Computed values

| compound | case | functional | remark | packing density with the lowest energy per molecule (out of 3.58, 4.09 and 4.77) [molecules/nm²] |
|---|---|---|---|---|
| clean Mo(110) | ordered monolayer of the thiol C2H6S (R-SH → RS* + ½ H2, R = ethyl) | optB88-vdW on rev-vdW-DF2 geometries | this kind of calculation missed its lab check | 3.58 |